Simulation summary

Calculations on Ru$_7$Ti$_3$Ta$_2$ [No. 156] with PBEsol (remark: doubtful: the cell and its end members may not have kept one structure) yield a ΔH$_{mix}$ relative to Ti$_5$Ru$_7$ (P$\bar{3}$m1) and Ta$_5$Ru$_7$ (P$\bar{3}$m1) of -10.85 meV atom⁻¹.